In experiments on Cu3Sn (ε), the formation enthalpy is -31 kJ/mol, or -0.081 eV/atom (298 K). Cu3Sn (P6_3/mmc, No. 194) was studied in BEEF-vdW (remark: doubtful: it includes the strain energy of another functional's geometry), where its formation energy equals 0.03 eV per atom. Within r²SCAN, Cu8GeSi (P4/m, No. 83) is found to have a formation energy of -0.02 eV per atom. Within r²SCAN, Ni6In2N (Fm-3m) is found to have a formation energy of -0.13 eV per atom. Within HSE06, SSe2Te2Zn5 (Cm, No. 8) is found to have a formation energy of -0.76 eV per atom. Within MACE-MPA-0 (machine-learned potential), BaNb4O15Sr4 (P3m1, No. 156) is found to have a formation energy of -3.01 eV per atom. LaIn3Bi2 (C2/c) was studied in HSE06 (remark: doubtful: it includes the strain energy of another functional's geometry), where its formation energy equals -0.37 eV per atom. Within r2SCAN+SOC, Sc3AsTe3 (P21/m) (remark: doubtful: it includes the strain energy of another functional's geometry) is found to have a formation energy of -1.45 eV per atom. HfZr3Si8 (Cm) was studied in rSCAN (remark: doubtful: it includes the strain energy of another functional's geometry), where its formation energy equals -0.65 eV per atom. Within HSE06, ScCrO4 (I41/amd) (remark: doubtful: it includes the strain energy of another functional's geometry) is found to have a formation energy of -2.45 eV per atom. La2Rh3Zn (P6_3/mmc, No. 194) was studied in PET-OMat-S (machine-learned potential), where its formation energy equals -0.65 eV per atom. Within MACE-MPA-0 (machine-learned potential), KSe4SiY (P2_1, No. 4) is found to have a formation energy of -1.25 eV per atom. Co3CuO8Pd4 (R-3m, No. 166) was studied in GGA-PBEsol, where its formation energy equals -0.81 eV per atom. Within MS2, BeCdP4SiSn (I-4, No. 82) is found to have a formation energy of -0.19 eV per atom. NbO6SnTa (C2, No. 5) was studied in r2SCAN+D3(BJ), where its formation energy equals -2.68 eV per atom. Within HSE06, Co3Ga2Mn (Cmmm, No. 65) (remark: doubtful: it includes the strain energy of another functional's geometry) is found to have a formation energy of -0.11 eV per atom. Within HSE06, BiPt16Sb (C2/m, No. 12) is found to have a formation energy of -0.12 eV per atom.